| compound | space group | case | method | remark | result |
|---|---|---|---|---|---|
| Be11GeSe12 | P-31m | (10-10) surface | DFT (r2SCAN) | - | E$_{surf}$ 0.0 J/m² |
| MgInSbTe | P42/m | - | r2SCAN+rVV10 | - | ρ 4.54 g/cc; decomposition energy (negative if stable) 99 meV atom⁻¹; cohesive energy E$_{c}$ 2.96 eV atom⁻¹ |
| Sn$_{8}$Cd$_{7}$Cu$_{16}$EuTe$_{24}$S$_{8}$ | Cm | - | r2SCAN+rVV10 | - | ρ 5.87 g/cc; decomposition energy (negative if stable) 56 meV atom⁻¹; cohesive energy E$_{c}$ 3.30 eV atom⁻¹ |
| Li2PtAl2 | P-3m1 | - | DFT (r2SCAN) | - | ρ 4.83 g/cc; decomposition energy (negative if stable) 241 meV atom⁻¹; cohesive energy E$_{c}$ 3.70 eV atom⁻¹; DOS at the Fermi level 0.38 per eV per atom |
| MgCs$_{7}$Te$_{5}$F$_{23}$ | P-1 | - | G₀W₀@r2SCAN | - | theoretical G0W0 band gap 4.79 eV |
| (C$_{16}$H$_{17}$ONSe)(C$_{16}$H$_{17}$O$_{2}$N) | P1 | (001) face | r2SCAN+D4 | - | E$_{surf}$ 0.2 J/m² |
| Ti$_{7}$N$_{6}$ | R-3 | - | DFT (r2SCAN) | - | bulk modulus 256 GPa |
| Ga$_{9}$Ge$_{2}$SiBiAs$_{5}$ | C2 | (910) face | DFT (r2SCAN) | - | E$_{surf}$ 0.6 J/m² |
| CoFe$_{2}$Ta$_{2}$TiAs$_{3}$ | Imm2 | (132) face, no spin | DFT (r2SCAN) | may be polar | E$_{surf}$ 2.4 J/m² |
| OsTa$_{2}$ | I4/mmm | (110) face | DFT (r2SCAN) | - | E$_{surf}$ 2.8 J/m² |
| Ca$_{3}$Li$_{4}$Si$_{2}$N$_{6}$ | P-1 | (11-1) face | DFT (r2SCAN) | - | E$_{surf}$ 0.7 J/m² |
| GaInLi$_{2}$Te$_{4}$ | I-4 | - | r2SCAN+rVV10 | - | ρ 4.74 g/cc; decomposition energy (negative if stable) 1 meV atom⁻¹; cohesive energy E$_{c}$ 3.10 eV atom⁻¹ |
| V$_{12}$NbIrTi$_{4}$Sr$_{6}$O$_{48}$ | P1 | - | hybrid DFT (HSE06) | - | theoretical bandgap 2.0 eV |
| Mg$_{2}$CaSe$_{3}$ | P-3m1 | - | r2SCAN+rVV10 | - | donor level depth E$_{C}$ − E$_{D}$ (hydrogenic model) 39.9 meV; donor Bohr radius 12.1 angstrom; total (electronic + ionic) dielectric constant ε$_{0}$ for screening of a point charge 14.6 |
| RuScB$_{2}$ | Pnma | (101) face | DFT (r2SCAN) | - | work function Φ 2.9 eV |
| HgGeSe | P2$_{1}$/m | (11-1) face | r2SCAN+rVV10 | perhaps lowered by a distortion | E$_{surf}$ 0.4 J/m² |